First-principles data

According to ωB97X-D3(BJ), gaseous BMe (name: methylboron) has a zero-point energy correction of 0.958 eV, a lowest harmonic vibrational wavenumber of 557 cm^-1 and a maximum harmonic wavenumber ν̃_max of 3113 cm^-1.
According to ωB97X-D3(BJ), gaseous Y(OH)3⁻ (doublet, anion of: trihydroxoyttrium) (remark: a structure keeps a stray imaginary mode) has a zero-point energy correction of 0.930 eV and a maximum harmonic wavenumber ν̃_max of 4026 cm^-1.
According to ωB97X-D3(BJ), gaseous MoBr2(CO)4⁺ (doublet, cation of: dibromotetracarbonylmolybdenum) has a zero-point energy correction of 0.931 eV.
According to ωB97X-D3(BJ), gaseous WCl5(NHMe2) (name: pentachloro(dimethylamine)tungsten) has a zero-point energy correction of 2.841 eV.